Simulation summary

Q: What does r2SCAN+rVV10 give for Rb₂HgO₂(001) (I4/mmm) on BN(0001) (P6₃/mmc)?
A: The work of separation W_sep is 0.258 J/m², the shortest film–substrate distance is 3.26 Å and the potential step due to the interface dipole is -0.264 eV.

Task: estimate the r2SCAN+rVV10 result for Mo₂C(111) with a Sr(001) overlayer.
Answer: work of separation W_sep 1.87 J/m², work of adhesion (lesser of the work of separation and twice the metal surface energy) 0.837 J/m², Young–Dupré contact angle 0 ° and equilibrium interfacial distance d0 1.63 Å

Q: What does r2SCAN+rVV10 give for C2/c Li3TaO4(001) on Pnma SrZrO3(010)?
A: The work of separation W_sep is 2.21 J/m², the shortest film–substrate distance is 2.00 Å and the potential step due to the interface dipole is 0.578 eV.

Task: estimate the r2SCAN+rVV10 result for P63mc CdS(10-10) on P4/nmm ThOS(001).
Answer: work of separation W_sep 0.527 J/m², shortest film–substrate distance 2.67 Å and potential step due to the interface dipole 0.184 eV

Task: estimate the r2SCAN+rVV10 with HSE06 band edges result for the NaCl(110) (Fm3̄m)/Bi₂Se₃O₁₀(110) (C2/c) heterojunction, coincidence cell 2.
Answer: hole barrier from NaCl into Bi₂Se₃O₁₀ 0.579 eV and electron barrier from Bi₂Se₃O₁₀ into NaCl 2.57 eV

Task: estimate the r2SCAN+rVV10 result for Fm-3m Pt(111) on R-3m KLaO2(0001).
Answer: shortest film–substrate distance 3.27 Å and potential step due to the interface dipole 4.00 eV

Task: estimate the r2SCAN+rVV10 result for Bi₂Ru₂O₇(110) (Fd3̄m) on Cu₃Au(110) (Pm3̄m), coincidence cell 2.
Answer: work of separation W_sep 1.81 J/m², shortest film–substrate distance 1.89 Å and Φ(Bi₂Ru₂O₇) − Φ(Cu₃Au) 0.358 eV

Q: What does r2SCAN+rVV10 with HSE06 band edges give for the Ba₅Sb₄(201) (Cmce)/ScAuSn(110) (F4̄3m) heterojunction, coincidence cell 2?
A: The hole barrier from Ba₅Sb₄ into ScAuSn is -0.777 eV and the electron barrier from ScAuSn into Ba₅Sb₄ is -0.218 eV.

Task: estimate the r2SCAN+rVV10 result for Cu₂MgSiS₄(010) (Pmn2₁) on Ge₂Sb₂Te₅(0001) (P3̄m1).
Answer: work of separation W_sep 0.270 J/m², shortest film–substrate distance 3.51 Å and potential step due to the interface dipole 0.0509 eV

Q: What does r2SCAN+rVV10 give for Pnma LaFeO3(100) on Fd-3m Si(110)?
A: The work of separation W_sep is 1.99 J/m², the shortest film–substrate distance is 1.72 Å and the potential step due to the interface dipole is -1.33 eV.

Q: What does r2SCAN+rVV10 give for LaSF(001) (P4/nmm) on GaAs(110) (F4̄3m), coincidence cell 2?
A: The work of separation W_sep is 0.407 J/m², the shortest film–substrate distance is 2.30 Å and the potential step due to the interface dipole is -0.605 eV.

Q: What does HSE06 + spin-orbit coupling give for the AlₓGa₁₋ₓN (x = 0.125)/AlₓGa₁₋ₓN (x = 0.3125) heterojunction, (0001) orientation, at the in-plane lattice constant of AlN (remark: this method failed a lab check: barrier for holes)?
A: The hole barrier from Al₀.₁₂₅Ga₀.₈₇₅N into Al₀.₃₁₂₅Ga₀.₆₈₇₅N is 0.151 eV.

Task: estimate the r2SCAN+rVV10 result for Au(100) (Fm3̄m) on Cr(100) (Im3̄m).
Answer: work of separation W_sep 3.71 J/m², shortest film–substrate distance 2.76 Å and Φ(Au) − Φ(Cr) 1.23 eV

Q: What does r2SCAN+rVV10 with HSE06 band edges give for the KBiS₂(101̄4) (R3̄m)/InP(110) (F4̄3m) heterojunction?
A: The hole barrier from KBiS₂ into InP is -1.07 eV and the electron barrier from InP into KBiS₂ is -0.757 eV.

Q: What does r2SCAN+rVV10 with HSE06 band edges give for the SrZn₂As₂(101̄1) (P3̄m1)/BaSnO₃(100) (Pm3̄m) heterojunction?
A: The hole barrier from SrZn₂As₂ into BaSnO₃ is 3.09 eV and the electron barrier from BaSnO₃ into SrZn₂As₂ is 1.59 eV.

Task: estimate the r2SCAN+rVV10 with HSE06 band edges result for the LiBr(110) (Fm3̄m)/Ba₂ZrO₄(001) (I4/mmm) heterojunction, coincidence cell 2.
Answer: hole barrier from LiBr into Ba₂ZrO₄ -0.702 eV and electron barrier from Ba₂ZrO₄ into LiBr 0.821 eV

Task: estimate the r2SCAN+rVV10 with HSE06 band edges result for P2/c InNbO4(110) on Fm-3m MgS(100).
Answer: hole barrier from InNbO₄ into MgS -1.82 eV and electron barrier from MgS into InNbO₄ -0.786 eV

Q: What does r2SCAN+rVV10 with HSE06 band edges give for the AlGaAs₂(100) (P4̄m2) [zincblende (110)]/BaTiO₃(112̄0) (R3m) heterojunction?
A: The hole barrier from AlGaAs₂ into BaTiO₃ is 3.49 eV and the electron barrier from BaTiO₃ into AlGaAs₂ is 1.57 eV.

Q: What does r2SCAN+rVV10 give for Au(110) (Fm3̄m) on CuBr(110) (F4̄3m) (remark: this method failed a lab check: work of separation)?
A: The work of separation W_sep is 0.942 J/m².

Task: estimate the r2SCAN+rVV10 with HSE06 band edges result for the BiOBr(001) (P4/nmm)/GaAs(110) (F4̄3m) heterojunction, coincidence cell 2.
Answer: hole barrier from BiOBr into GaAs -2.75 eV and electron barrier from GaAs into BiOBr -1.26 eV

Q: What does r2SCAN+rVV10 give for P-3m1 MgAl2C2(0001) on P63/mmc WSe2(0001)?
A: The work of separation W_sep is 0.612 J/m², the shortest film–substrate distance is 2.75 Å and the potential step due to the interface dipole is -0.175 eV.

Q: What does r2SCAN+rVV10 give for Ag(111) (Fm3̄m) on Yb(111) (Fm3̄m)?
A: The work of separation W_sep is 2.06 J/m² and the shortest film–substrate distance is 2.82 Å.

Task: estimate the r2SCAN+rVV10 result for ZrSi₂(021) (Cmcm) on Li₃P(0001) (P6₃/mmc) (remark: this method failed a lab check: work of separation).
Answer: work of separation W_sep 0.925 J/m²

Task: estimate the r2SCAN+rVV10 with HSE06 band edges result for the ZnCN₂(110) (I4̄2d)/InP(110) (F4̄3m) heterojunction.
Answer: hole barrier from ZnCN₂ into InP -1.09 eV and electron barrier from InP into ZnCN₂ 2.45 eV

Task: estimate the r2SCAN+rVV10 result for Ag(100) (Fm3̄m) on Sn₂S₃(001) (Pnma) (remark: this method failed a lab check: work of separation).
Answer: work of separation W_sep 0.683 J/m²

Q: What does r2SCAN+rVV10 give for SrF₂(111) with a Cu(111) overlayer?
A: The equilibrium interfacial distance d0 is 2.42 Å.

Q: What does r2SCAN+rVV10 with HSE06 band edges give for Pm-3m SrMnO3(111) on Fdd2 PtF4(100), fit 2?
A: The hole barrier from SrMnO₃ into PtF₄ is 0.490 eV and the electron barrier from PtF₄ into SrMnO₃ is -0.862 eV.

Q: What does r2SCAN+rVV10 give for Fm-3m Pt(110) on P21/m Y2S3(10-1)?
A: The shortest film–substrate distance is 2.30 Å and the potential step due to the interface dipole is 0.823 eV.

Task: estimate the r2SCAN+rVV10 with HSE06 band edges result for the SnSe(100) (Pnma)/CaGa₂As₂(101̄4) (R3̄m) heterojunction.
Answer: hole barrier from SnSe into CaGa₂As₂ -1.46 eV and electron barrier from CaGa₂As₂ into SnSe -0.882 eV

Q: What does HSE06 + spin-orbit coupling give for the In₀.₁₂₅Al₀.₈₇₅As₀.₉₃₇₅P₀.₀₆₂₅/AlAs₁₋ₓPₓ (x = 0.0625) heterojunction, (001) orientation, at the in-plane lattice constant of GaAs?
A: The electron barrier from In₀.₁₂₅Al₀.₈₇₅As₀.₉₃₇₅P₀.₀₆₂₅ into AlAs₀.₉₃₇₅P₀.₀₆₂₅ is -0.0166 eV, the hole barrier from In₀.₁₂₅Al₀.₈₇₅As₀.₉₃₇₅P₀.₀₆₂₅ into AlAs₀.₉₃₇₅P₀.₀₆₂₅ is 0.122 eV, the calculated band gap of In₀.₁₂₅Al₀.₈₇₅As₀.₉₃₇₅P₀.₀₆₂₅ is 1.88 eV and the calculated band gap of AlAs₀.₉₃₇₅P₀.₀₆₂₅ is 1.99 eV.

Task: estimate the r2SCAN+rVV10 with HSE06 band edges result for the CoSi₂(111)/1L-MoSSe (Se side down) junction (remark: this method failed a lab check: a barrier's change between two contacts, against spectra).
Answer: φBn 1.37 eV and φBp 0.581 eV

Q: What does r2SCAN+rVV10 with HSE06 band edges give for the Au₂O₃(010) (Fdd2)/YAlO₃(100) (Pnma) heterojunction, coincidence cell 2?
A: The hole barrier from Au₂O₃ into YAlO₃ is 0.844 eV and the electron barrier from YAlO₃ into Au₂O₃ is -4.01 eV.